Computed values

When one Li atom on free-standing graphene with a single C vacancy, at 6% biaxial tension is calculated with rev-vdW-DF2 on r2SCAN+rVV10 geometries (remark: the same calculation in r2SCAN+rVV10 missed its lab check), the binding energy (at its deepest site, against the free atom, positive if bound) is 3.44 eV, the energy relative to the free atom (at the transition state for passing through) is -2.27 eV, the energy relative to an adatom on the pristine sheet (at its deepest site) is -1.61 eV and the energy relative to an adatom on the pristine sheet (at the transition state for passing through) is -0.44 eV. When the N_i-O_i defect pair in Al in Fm-3m, no. 225 (108-site supercell, 2.44 Å apart, sharing 2 host neighbours, N beside 4 Al, O beside 4 Al) is calculated with RPBE on rescaled r2SCAN geometries (remark: not checked against measurements; takes r2SCAN's k-mesh correction, which is too large for this functional; the interaction reaches far, so further shells and periodic images may matter), the binding energy (positive if they attract) is -0.097 eV.